Simulation summary

crystal	symmetry	case	method	remark	result
BH<sub>2</sub>Cl adsorbed on the Ni (111) facet	-	-	detailed balance with unit sticking on optB88-vdW//rev-vdW-DF2	the same calculation in rev-vdW-DF2 missed its lab check on binding energies	base-10 logarithm of the desorption rate constant in s⁻¹ at 200 °C -1.4; base-10 logarithm of the desorption rate constant in s⁻¹ at 300 °C 1.8; base-10 logarithm of the desorption rate constant in s⁻¹ at 400 °C 4.0
Co1 Si2	-	densely packed, square-faceted A step on the (111) facet, fluorite-type, stepped (113) surface, no reconstruction, full Si-Co-Si terrace termination, terrace width = 5.4 Å, step height = 1 layer, minimum-energy edge (PBEsol, mid-range μ), CN_min = 5 (Si), Si excess = 1 per period vs bulk + terraces, values for Si with CN = 8 (r<sub>cut</sub> = 2.76 Å)	PBEsol	-	displacement Δz from the ideal bulk site along the outward normal of the vicinal surface 0.05 angstrom; mean signed deviation of bond lengths from their bulk values 0.3 %
rock salt AlN with Ca on 16.7% of the cation sites and V on 8.33% of the cation sites	-	stress-free, one quasi-random Al36Ca8V4N48 cell	LDA	not checked against measurements	lattice parameter a 4.180 angstrom
O6 Pb2 Ti1 Zr1	R3m	zinc interstitial	r2SCAN with HSE06 band edges	a lower state may be missing; a further charge may be stable	highest stable defect charge state 2 e; q<sub>min</sub> (lowest stable charge state) 0.00 e
tetragonal (P42/nmc) HfO2 with Al on 6.25% of the cation sites and Nb on 6.25% of the cation sites	-	stress-free, one quasi-random Hf28Al2Nb2O64 cell	r²SCAN	the same calculation in r2SCAN+rVV10 missed its lab check; the tetragonal cell is distorted, and is tetragonal only on average; the cell is held, and may deform if free	average clamped static dielectric constant 23.7; lowest principal static dielectric constant at constant strain 16.3; intermediate principal static κ at fixed strain 25.8; maximum principal value of the clamped static dielectric tensor (constant strain) 28.8
CH<sub>3</sub>CO* dissociation to CH<sub>3</sub>C* + O* at the (111) surface of molybdenum	-	-	harmonic transition-state theory on RPBE//rev-vdW-DF2	-	base-10 logarithm of the forward reaction rate constant in s⁻¹ at 200 °C 6.7; base-10 logarithm of the forward reaction rate constant in s⁻¹ at 300 °C 7.8; base-10 logarithm of the forward reaction rate constant in s⁻¹ at 400 °C 8.6; log10(k<sub>rev</sub>/s⁻¹) at 300 °C, per site at unit coverages -0.6
shorted metal-ferroelectric-metal structure of Pca2_1 Hf<sub>0.5</sub>Zr<sub>0.5</sub>O<sub>2</sub>(001) with Ti-terminated TiN(111) as top and bottom electrodes	-	monodomain ordered-alloy film 8 cation layers thick, rock-salt TiN strained into registry with it, atomically sharp interfaces, cubic fluorite taken as zero polarization, O added to the top interface at 1/2 per outermost cation, P<sub>up</sub> state (toward the top electrode)	spin-polarized r2SCAN+rVV10 on geometries relaxed without spin	not checked against measurements; the reference film became distorted at an interface; includes any change in the interface's reconstruction	uncorrected reaction energy for adding oxygen to the stoichiometric interface from O<sub>2</sub> at 0 K -5.45 eV per O added
Au	Fm-3m	oxygen displaced off-center from the gold lattice site	RPBE	not checked against measurements	formation energy above that of the most favorable O site 0.02 eV
ZrO<sub>2</sub>/SiO<sub>2</sub> bilayer on (001) silicon	-	model's 3 O atoms bonded to one Si and one Zr in the amorphous ZrO2 in a stack	PBEsol on HSE06 geometries	atoms' shifts narrowly missed their lab check; one small model of the interface; includes this model's interface dipole	initial-state ⟨ΔBE⟩ of O 1s vs. the interior average of the amorphous SiO<sub>2</sub> on top of the channel -0.53 eV; min. initial-state O 1s CLS w.r.t. the average BE within a-SiO<sub>2</sub> on the upper channel face -1.05 eV; highest O 1s binding energy shift neglecting final-state effects, measured from the average line inside the amorphous SiO<sub>2</sub> atop the channel -0.09 eV
diamond cubic Si	Fd-3m	interstitial Y, charge 0, spin 3/2, about Td symmetry, nucleus: Si with 4 Si at 2.30 to 2.35 Å, 4.86 Å from the atom with the most spin, mean of 4 alike	PBEsol on HSE06 geometries	the ground state is unsure; probably depends on the cell's size	net unpaired spin inside the atomic Voronoi polyhedron 0.017 electrons
adsorbate-free Cu(111)	-	surface Cu atom (bonded to 9 Cu, and to I and Sn of the adsorbate; level with the adsorbate-free surface's top heavy atom; one of 2 alike) beside reacted SnI4 (split into I2Sn (on Cu) and 2 × I (on Cu)), surface concentration Γ = 1.14 nm⁻²	r2SCAN ΔSCF on r2SCAN+rVV10 geometries	its lab check passed, but had no case like this; other products may be lower	Cu 2p3/2 core-level binding energy relative to E<sub>F</sub> (calibrated against one experimental peak) 932.88 eV; Cu 2p3/2 binding energy shift relative to the substrate peak 0.08 eV; initial-state contribution to the Cu 2p3/2 core-level shift relative to the substrate peak 0.01 eV; Cu 2p3/2 final-state shift vs. the substrate line 0.07 eV
the reaction NH3* → NH2* + H* on Ru(0001) precovered with 1.3 chd per nm²	-	1.59 nm² cell, chd: 1,3-cyclohexadiene	rev-vdW-DF2	the search may have missed a lower arrangement of the layer	transition-state N–H bond length for the bond being broken 1.54 angstrom; magnitude of the TS imaginary frequency with the slab atoms held fixed 1142 1/cm; q<sub>Bader</sub>(ads) at the TS -0.28 e; zero-point energy contribution to the forward activation barrier -0.25 eV
Cd1 Pt1	P4/mmm	-	r2SCAN+SOC + Boltzmann transport	the same calculation in r2SCAN missed its lab check	phonon-limited electron mean free path at 295 K along the a axis, calculated as ρλ divided by the phonon-limited resistivity 25.7 nm; phonon-limited electron mean free path at 295 K along the c axis, calculated as ρλ divided by the phonon-limited resistivity 30.9 nm; λ<sub>e</sub> along a (current-weighted, T = 295 K) 28.2 nm; current-weighted average electronic mean free path in the c direction at 295 K 32.1 nm
β-Si<sub>3</sub>N<sub>4</sub>	-	germanium substitutional on silicon, total magnetic moment 1 μB for q = -1 and 0 μB for q = -2	HISS	one charge is never the lowest (negative U); it has rearranged away from the named sites; such values missed their lab check	structural relaxation energy of the q = -1 state from the atomic positions of the q = -2 state 1.90 eV; structural relaxation energy of the q = -2 state from the atomic positions of the q = -1 state 2.89 eV
bixbyite Y<sub>2</sub>O<sub>3</sub>	-	fluorine substitutional on oxygen, charge 0, spin 1/2, about C1 symmetry, nucleus: Y with 6 O at 2.28 to 2.34 Å, 3.71 Å from the atom with the most spin	HSE06	this charge is never the stable one	net unpaired spin inside the atomic Voronoi polyhedron 0.115 electrons; integrated s spin density inside the atomic PAW sphere 0.006 electrons; local p-channel spin population (PAW-sphere projection) 0.012 electrons; N<sub>d</sub>↑ − N<sub>d</sub>↓ in the atom's PAW sphere 0.060 electrons; f component of the site's PAW-sphere spin magnetisation 0.002 electrons
a-InGaZnO<sub>4</sub> (6.9 OH/nm²)	-	Cl atom (bonded to Hf; accepting an H bond from O; Cl-Hf 2.43 Å) of intact adsorbed HfCl4, surface concentration Γ = 0.86 nm⁻²	r2SCAN ΔSCF on r2SCAN+rVV10 geometries	not checked against measurements; one small patch, and a learned potential made the glass; the surface is metastable, as it has a lower form; a bond of the surface opens	Cl 2p3/2 binding energy minus that of Cl bonded to Hf in gaseous HfCl<sub>4</sub> -3.71 eV; initial-state component of the Cl 2p3/2 binding energy shift with respect to Cl bound to Hf in gaseous HfCl<sub>4</sub> -2.64 eV; screening contribution to the Cl 2p3/2 binding energy shift with respect to Cl bound to Hf in gaseous HfCl<sub>4</sub> -1.07 eV
bare monoclinic HfO2(-111)	-	F atom (in C5HF6O2; bonded to C, and to Hf of the surface) of reacted hexafluoroacetylacetone (enol) (split into C5HF6O2 (on Hf) and H (on O)), coverage 0.76 per nm²	r2SCAN ΔSCF on r2SCAN+rVV10 geometries	not checked against measurements; other products may be lower	F 1s CLS w.r.t. the C-bound F site of gas-phase H(hfac) (heavy-neighbour distance 1.34 Å) -0.76 eV; initial-state part of the F 1s shift (relative to F bonded to C in gaseous Hhfac, 1.34 Å from its heavy neighbour) 0.82 eV; final-state (screening) part of the F 1s shift (relative to F bonded to C in gaseous Hhfac, 1.34 Å from its heavy neighbour) -1.58 eV
aluminum-doped tetragonal HfO<sub>2</sub> (space group P42/nmc) with Al on 6.25% of its cation sites and compensating vacancies on 1.56% of its O sites	-	lattice-matched to the polar phase's (111) plane under -3% biaxial strain, own minimum-energy orientation, cation disorder from a single Hf<sub>30</sub>Al<sub>2</sub>O<sub>63</sub> SQS	r²SCAN	the same calculation in r2SCAN+rVV10 missed its lab check; the tetragonal cell is distorted, and is tetragonal only on average	energy relative to the antipolar Pbca film -41.9 meV per formula unit
gas-phase bond fission of Rh(O)H yielding RhH + O	-	-	ωB97M-V//ωB97X-D3(BJ)	not checked against measurements	0 K bond dissociation energy 3.51 eV
gas-phase dissociative ionization e⁻ + InMe2(NH2) → InMe2 + NH2⁺ + 2 e⁻	-	-	PBE0-D3(BJ)//ωB97X-D3(BJ)	not checked against measurements	thermodynamic energy threshold E<sub>thr</sub> at 0 K 14.23 eV
amorphous In-Ga-Zn-O (In:Ga:Zn = 4:2:3)	-	In atom (bonded to 6 O at 2.09 to 2.40 Å), quenched structure 5, no defects	r2SCAN with semicore states	such values missed their lab check, which had only other elements; a learned potential made the glass	C_Q (e²qQ/h) of ¹¹⁵In 203 MHz
Cu native-oxide surrogate, Cu<sub>2</sub>O(100) with 5.6 bridging OH per square nanometer	-	reaction O-[C3H9Si]* + Ru(EtCp)2 → O-Ru(EtCp)* + [C3H9Si]EtCp (Ru(EtCp)2 = bis(ethylcyclopentadienyl)ruthenium) at a full inhibitor layer of (dimethylamino)trimethylsilane (bound by SiMe3(NMe2) + H* → SiC3H9* + C2H7N; 2.8 per nm²), 1.43 nm² surface unit cell	optB88-vdW//r2SCAN+rVV10	not checked against measurements; from a constrained structure, not a true saddle	transition-state energy referenced to the reactants at infinite separation 4.89 eV; activation barrier relative to the adsorbed state 5.80 eV
reaction Al(CH3)3* → Al(CH3)2* + CH3* on Al/Ni-terminated NiAl(110) precovered with 7.5 Cl per nm²	-	0.94 nm² surface supercell	harmonic transition-state theory on r2SCAN+rVV10//rev-vdW-DF2	the same calculation in rev-vdW-DF2 missed its lab check on clean surfaces' barriers	base-10 logarithm of the forward reaction rate constant in s⁻¹ at 200 °C 4.9; base-10 logarithm of the forward reaction rate constant in s⁻¹ at 300 °C 5.8; base-10 logarithm of the forward reaction rate constant in s⁻¹ at 400 °C 6.5; log10(s<sub>r</sub>) at 300 °C, with s<sub>r</sub> the reactive sticking coefficient without blocking by the layer -5.7
one Ru adatom on 0.25 ML O/Co(0001)	-	-	RPBE	the same calculation in r2SCAN+rVV10 missed its lab check on metal adatoms; functionals disagree on its spin; the added element's arrangement is assumed	adatom adsorption energy, E<sub>ads</sub> = E(slab+atom) − E(slab) − E(atom) -3.776 eV
zincite (ZnO)	-	iron interstitial, chemical potentials referenced to the elemental phases	rev-vdW-DF2 with HSE06 band edges	a lower state may be missing; not checked against measurements	formation energy with the Fermi level at midgap 1.88 eV; favoured charge state with the Fermi energy at the middle of the band gap 2 e
adsorbed Pd atom on suspended single-layer penta-PdS<sub>2</sub>	-	-	r2SCAN+rVV10	not checked against measurements	binding energy of the free neutral atom to the sheet (positive if bound) 2.72 eV
AlN	P63mc	Al vacancy at the threading mixed (a+c) dislocation, Burgers vector 1/3⟨11-23⟩, line along [0001], glide plane (1-100), lowest core structure found, one defect per 10.0 Å of line	HSE06 on r2SCAN geometries	the same calculation in r2SCAN missed its lab check in Si; the core shifts or is rebuilt, so it depends on the defects' spacing; may not be converged with the cell's size	binding energy to the dislocation (positive = attractive) at a Fermi level 1.35 eV above the VBM 7.03 eV; binding energy to the dislocation (positive = attractive) at a Fermi level 4.15 eV above the VBM 4.49 eV
hexafluoroacetylacetone (enol) adsorbed on amorphous SiO2 with 4.1 OH per nm²	-	molecularly adsorbed at 0.69 per nm²	r2SCAN+rVV10	this method missed its lab check; one small patch, and a learned potential made the glass; the surface is metastable, as it has a lower form	energy of adsorption, negative when adsorption is favorable -0.92 eV
amorphous In-Ga-Zn oxide (In:Ga:Zn = 1:3:2)	-	24 Zn atoms, defect-free, quenched sample 3	HSE06 on r2SCAN geometries	such values missed their lab check; a learned potential made the glass	mean absolute ⁶⁷Zn quadrupolar coupling constant C_Q over all sites 22.8 MHz; average absolute ⁶⁷Zn NQCC (C_Q) across the 15 sites bonded to 4 O atoms 21.8 MHz; average absolute ⁶⁷Zn NQCC (C_Q) across the 7 sites bonded to 5 O atoms 17.5 MHz
gaseous LaCp3	-	name: tris(cyclopentadienyl)lanthanum	ωB97M-V//ωB97X-D3(BJ)	-	La 5d weight in the excess-electron MO of the relaxed anion 68 %; La 6s weight in the excess-electron MO of the relaxed anion 16 %; C 2p weight in the excess-electron MO of the relaxed anion 12 %; r.m.s. radius of the attached electron's orbital in the geometry-optimised anion 2.6 angstrom
formation of the GaH<sub>2</sub>⁺/F⁻ ion pair in electron collisions with free GaH<sub>2</sub>F molecules	-	-	ωB97M-V//ωB97X-D3(BJ)	not checked against measurements	thermodynamic energy threshold E<sub>thr</sub> at 0 K 9.27 eV
α-Al2O3	R-3c	Rh on Al's site, net spin 0 μB at charge 0 and 1 μB at charge -1	HSE06	from an extrapolated curve; such barriers missed their lab check, and real ones can be far lower	classical electron-capture energy barrier from the crossing of the configuration-coordinate curves, initial charge 0 0.22 eV